First-principles data

crystal  symmetry  system  functional  remark  result
CdCuSe2  R3m  Cl substituting for Se (next to 1 Cd and 3 Cu), 12.5% Cl  DFT (PBEsol)  -  electronic DOS in a window of about ±0.4 eV centered on the Fermi energy 0.504 states/eV per atom
α-quartz GeO2  P3221  (0001) surface, 7.5 Å film  DFT-LDA  -  E$_{vac}$ − E$_{VBM}$ 8.5 eV
SiGe$_5$N$_8$  No. 166  -  revPBE+D3  doubtful: it includes the strain energy of another functional's geometry  alloy formation enthalpy from the Fd-3m parent compounds Si$_3$N$_4$ and Ge$_3$N$_4$ 3.287 meV/atom
CoNiSi4  P4/mmm  -  DFT (PBEsol)  doubtful  electronic DOS in a window of about ±0.4 eV centered on the Fermi energy 0.225 states/eV per atom
Sn$_2$GeSe$_6$  No. 12  sheet, N = 3 layers  vdW-DF-cx  -  E$_{vac}$ − E$_{CBM}$ 5.6 eV
FeCo  No. 221  (110) surface plane, film 7.9 angstroms in thickness  DFT (PBEsol)  -  mean NN distance 2.378 Å; slab thickness between the outermost nuclei 5.992 Å; minimum distance between any two atoms 2.332 Å
Mo6IrAu  Pm-3  -  DFT (PBE)  -  unit-cell parameter a 5.024 Å
wurtzite zinc sulphide  -  (10-10) surface plane, film 13.3 angstroms in thickness  r2SCAN meta-GGA  doubtful: it includes the strain energy of another functional's geometry  surface energy 0.5 J m⁻²